Crystal & Case & Theory & Remark & Result \\
\hline
(110) surface of aluminum, initially bare, with 1.1 chlorine atoms added per square nanometer & recoil ejection of Cl from the surface, outermost Cl coordinated to 1 Al of the surface, kicked straight out along the normal, lateral cell area 0.90 nm², 0 K & r2SCAN molecular dynamics & this method missed its lab check on differences between elements' cohesive energies; the fragment may still share charge with the slab where its flight was stopped & minimum recoil energy for ejection 4.84 eV; recoil-threshold to frozen-atom-removal energy ratio 1.26 \\
rearranged form of amorphous HfO2 with F, then modified (added HF: 1.7 per nm²) & recoil ejection of H2O from the surface, entire H₂O fragment knocked perpendicularly away from the surface, initially held by 1 O–Hf bond with its O atom 0.58 Å lower than the highest atom, lateral cell area 1.19 nm², 0 K & r2SCAN molecular dynamics & not checked against measurements; may be off, as the trajectory didn't conserve energy well; a learned potential made the glass; the threshold for a recoil of one of its atoms alone could be quite different & minimum recoil energy for ejection 1.64 eV; recoil-threshold to frozen-atom-removal energy ratio 0.92 \\
reconstructed adsorbate-free β-Ga₂O₃(010) & recoil ejection of Ga from the surface, gallium at a depth of 0.29 Å from the slab's highest atom, attached through 4 Ga–O bonds, recoiling perpendicularly outward, 0 K, 1.37 nm² cell & r2SCAN molecular dynamics & not checked against measurements; it probably comes clear as an ion, and the cost of making it neutral is counted & minimum recoil energy for ejection 13.9 eV; recoil-threshold to frozen-atom-removal energy ratio 1.24 \\
Cl-substituted monolayer MoS₂ (1.4 Cl per nm² on S sites) & recoil ejection of Mo from the surface, out-of-plane outward kick to Mo, surface bonds 5 Mo-S and 1 Mo-Cl, 1.77 Å below the highest atom, 1.40 nm² cell, T 0 K & r2SCAN molecular dynamics & not checked against measurements; it probably has to squeeze past another atom & ejection threshold energy, Mo leaving as MoCl 15.3 eV \\